Simulation summary

[DFT-LDA] ZnMn2C (R3m), (11-20) face, thickness t = 8.4 Å: workfunction = 4.16 eV
[DFT-LDA] SnGeBi4Te8 (Cm), sheet, 1 layer (remark: doubtful): IP = 5.37 eV
[DFT (PBEsol)] VTiZr2N4 (R3m), (11-20) face, thickness t = 4.6 Å: workfunction = 3.24 eV
[r2SCAN meta-GGA] CuNiCo2 (P3m1), (11-20) face, thickness t = 3.7 Å: workfunction = 4.41 eV
[PET-OMat-S (machine-learned potential)] Ti3Rh6FeCo2 (C2/m) (remark: not the ground state): Hill shear modulus = 89.84 GPa, Hill Young's modulus E_H = 222.8 GPa, frequency of the highest optical mode at Γ in the computed cell = 257.5 1/cm, TiRh2Co–TiRh2Fe mixing energy (P4/mmm endmembers as reference) = 2.423 meV atom⁻¹, ν_H = 0.240, aggregate compressional wave velocity V_P = 5.227 km/s
[r2SCAN meta-GGA] ordered Pt2Ge0.5Si0.5 (P4/mmm), neutral missing silicon atom (v(Si)), cell size N_atoms = 24: D(E) averaged from about 0.4 eV below to about 0.4 eV above E_F = 0.327 states/eV per atom
[SevenNet-0 (machine-learned potential)] PbInHf6 (P-6m2): Debye temperature (elastic) = 98.24 K
[r2SCAN meta-GGA] ordered GaP0.25As0.25Sb0.5 (I-4), tellurium-on-phosphorus substitution (Te(P)), 1 of 4 replaced (remark: doubtful): energy of substitution = 1.11 eV
[r2SCAN+rVV10] Co2Y2Mg3 (P2/m): atomic volume = 21.3 Å³ per atom
[r2SCAN meta-GGA] Au6Sr2Ba (P6/mmm), (10-10) face, thickness t = 7.1 Å: mean nearest-neighbour distance = 2.937 angstrom, height difference between the highest and lowest nuclei in the film = 4.812 angstrom, shortest interatomic contact = 2.728 angstrom
[DFT (PBEsol)] rutile TiO2 (P42/mnm), bromine-on-oxygen substitution (Br(O)), 6.25% Br substitution (remark: doubtful: the moment doesn't fit the electron count, so bands are partly filled on this k-mesh): net spin magnetic moment per cell = 0.863 μB, largest single-site spin moment (m_max) = 0.132 μB
[DFT (PBEsol)] YSc4 (I4/mmm), (110) surface, 9.3 Å film: calculated bandgap = 0.00 eV
[HSE06 hybrid DFT] Ni2CuAl2 (R3m), (11-20) surface, 5.3 Å film: workfunction = 4.26 eV
[HSE06 hybrid DFT] Al5CuPtCo, (110) surface slab, about 8 Å thick, with nickel in place of the outermost aluminum: net magnetic moment μ = 0.30 μB/atom
[AM05] Ca5Ge3O (Fmmm), indium-on-germanium substitution (In(Ge)) (site 3 of 3), 1 of 12 replaced: D(E) averaged from about 0.4 eV below to about 0.4 eV above E_F = 0.531 states/eV per atom
[DFT (PBEsol)] Bi3Ba5 (P63/mcm), potassium-on-barium substitution (K(Ba)) (14-fold site), 1 of 20 replaced: energy of substitution = 0.52 eV
[MACE-MPA-0 (machine-learned potential)] Zn2AgSc4Mg (C2/m): atomic volume = 20.2 Å³ per atom
[GAM] KPF6 (R-3), (11-20) face, thickness t = 14.6 Å: IP = 9.18 eV
[PET-OMAD-S+D3(BJ) (machine-learned potential)] BiSn2SbSe4S (Cm): ΔE_f = -0.36 eV per atom
[r2SCAN meta-GGA] Al5Ni4Rh (P4/mmm), (110) face, thickness t = 4.1 Å: calculated bandgap = 0.00 eV
[HSE06 hybrid DFT] MgO (Ibam): calculated largest spacing between adjacent energy levels near the Fermi level = 4.822 eV, calculated E_LUMO − E_HOMO = 4.822 eV [lab value: MgO (phase not stated): band gap 7.8 eV (bulk value, approximate)]
[r2SCAN meta-GGA] IrSr3O6 (R-3) (remark: not the ground state): calculated largest spacing between adjacent energy levels near the Fermi level = 0.775 eV
[HSE06 hybrid DFT] Sb6S2Te7 (C2/m), (110) face, thickness t = 8.2 Å: calculated bandgap = 1.04 eV
[DFT (PBEsol)] SnGe4CSi2 (P1): calculated bandgap = 0.00 eV
[DFT-LDA] LaCa5N4 (C2/m), (100) face, thickness t = 22.7 Å: γ_surf = 0.68 J/m²
[HSE12s] W7Nb (P4/mmm), molybdenum-on-tungsten substitution (Mo(W)) (site 4 of 4), 1 of 28 replaced: D(E) averaged from about 0.4 eV below to about 0.4 eV above E_F = 0.310 states/eV per atom
[HSE06 hybrid DFT] Sn2RhNiLa (P4/nmm): D(E) averaged from about 0.2 eV below to about 0.2 eV above E_F = 0.375 states/eV per atom
[PET-OMAD-S (machine-learned potential)] ordered HfSe1.4Te0.6 (P3m1), neutral missing tellurium atom (v(Te)) (site 3 of 3), 45-atom supercell, elemental reference states (remark: doubtful: it includes the strain energy of another functional's geometry): formation energy E_f = 2.28 eV
[DFT (PBEsol)] MoNb4HfN6 (R3): C33 = 645.6 GPa, C44 = 208.6 GPa, ν_H = 0.247
[r2SCAN meta-GGA] Mn2Pd3 (I4/mmm), (001) surface, 15.5 Å film (remark: not the ground state): D(E) averaged from about 0.2 eV below to about 0.2 eV above E_F = 0.382 states/eV per atom, near-E_F spin polarization = -30.08 %, largest single-site spin moment (m_max) = 4.240 μB
[HSE06 hybrid DFT] Ta2Nb5 (I4/mmm), (110) surface, 6.9 Å film: D(E) averaged from about 0.2 eV below to about 0.2 eV above E_F = 0.890 states/eV per atom
[EAM (force field)] AlCo4W (P-3m1): atomic volume = 13.1 Å³ per atom